Computed values

formula, space group, case, method, lattice thermal conductivity along the a axis within a single 100 nm grain [W/(m·K)], lattice thermal conductivity along the b axis within a single 100 nm grain [W/(m·K)], κ_L along c in a single 100 nm grain [W/(m·K)]
olivine magnesium orthogermanate, -, at 600 K, r2SCAN, 2.2, 3.9, 3.9
PRbSSe2, "Immm, No. 71", at 300 K, r²SCAN+rVV10, 0.59, 0.26, 0.39
lithium orthotitanate (Li4TiO4), "Cmcm, No. 63", at 300 K, r2SCAN, 6.9, 5.8, 8.2
potassium cobalt oxide (KCoO2), "P4/nmm, No. 129", at 300 K, r²SCAN+U, 7.8, 7.8, 3.5
calcium palladium fluoride (CaPdF6), "P-31c, No. 163", at 300 K, r2SCAN, 1.3, 1.3, 2.4
strontium platinum nitride (Sr2PtN2), "I4/mmm, No. 139", at 300 K, r2SCAN, 4.6, 4.6, 6.9
CdZn4S5, P3m1, at 300 K, r2SCAN, 6.5, 6.5, 2.1
neodymium erbium sulfide (NdEr3S6), "P2_1/m, No. 11", at 300 K, r2SCAN, 1.6, 3.2, 2.1
titanium tin oxide (TiSnO4), "Cm, No. 8", at 300 K, r2SCAN, 5.2, 6.6, 4.8
SRO (SrRuO3), "P2_1/m, No. 11", at 600 K, r2SCAN, 1.6, 5.7, 2.1
NaSr3Gd(PO4)3F, P-3, at 600 K, r2SCAN, 0.93, 0.93, 0.95
barium calcium cobalt nitride (BaCaCoN2), "C2/m, No. 12", at 300 K, r2SCAN, 3.9, 3.1, 2.8
Sr2GdRuO6, P21/c, at 300 K, r2SCAN, 2.2, 2.2, 2.2
barium digermanate (BaGe2O5), "Cmce, No. 64", at 300 K, r2SCAN, 4.8, 3.4, 1.6
BaYAgO3, P21/m, at 300 K, r2SCAN, 1.9, 2.8, 2.0
Hf2N2Se, "P-3m1, No. 164", at 300 K, r2SCAN, 13, 13, 5.2